Simulation summary

## ZrGeSi4N8 (F-43m)
revPBE results
remark: doubtful: it includes the strain energy of another functional's geometry
enthalpy of mixing ΔH_mix from the Fd-3m end members GeSi2N4 and ZrSi2N4: 16.74 meV per atom